1. N on O's site in amorphous InGaZnO4 of low density (4.75 g/cm³), at an O site originally bonded to Ga at 1.83 Å, In at 2.10 Å, In at 2.21 Å: HSE06 hybrid DFT (remark: a learned potential made the glass; not checked against measurements, and a related check on crystals missed; the RPA puts such levels lower in energy; one site in one model) transition level (+/−) below E<sub>c</sub> 1.12 eV
2. interstitial O in amorphous In-Zn oxide (In:Zn = 1:1), at a site where it rests at charge 0 as a peroxide ion, with O bonded to Zn at 2.04 Å, In at 2.21 Å, Zn at 2.27 Å, and O bonded to Zn at 2.07 Å, In at 2.17 Å, Zn at 2.28 Å: DD-PBE0 (remark: a learned potential made the glass; not checked against measurements, and a related check on crystals missed; one site in one model) transition level (0/2−) below E<sub>c</sub> 0.77 eV, transition level (0/2−) above E<sub>v</sub> 1.84 eV
3. substitutional N on the O site in amorphous Ga-Zn-O (Ga:Zn = 5:1), at an O position whose bonds measured 1.90 and 1.92 Å to Ga and 2.01 and 2.12 Å to Zn before the defect was created: HSE06 (relaxed in HSE06) (remark: a learned potential made the glass; not checked against measurements, and a related check on crystals missed; one site in one model) donor level (+/0) below E<sub>c</sub> 1.38 eV, acceptor level (0/−) below E<sub>c</sub> 1.76 eV, transition level (+/−) above E<sub>v</sub> 1.86 eV, donor level (+/0) above E<sub>v</sub> 2.05 eV, acceptor level (0/−) above E<sub>v</sub> 1.67 eV
4. O_i in amorphous Ga<sub>2</sub>O<sub>3</sub>, at the position where it settles into a peroxide moiety at charge 0, one O bridging Ga atoms at 2.07 and 2.08 Å, the other bridging Ga atoms at 1.92 and 1.96 Å: HISS (remark: a learned potential made the glass; not checked against measurements, and a related check on crystals missed; a single hole may be bound too weakly; one site in one model) acceptor level (0/−) below E<sub>c</sub> 1.72 eV, double acceptor level (−/2−) below E<sub>c</sub> 2.32 eV, acceptor level (0/−) above E<sub>v</sub> 2.76 eV, double acceptor level (−/2−) above E<sub>v</sub> 2.16 eV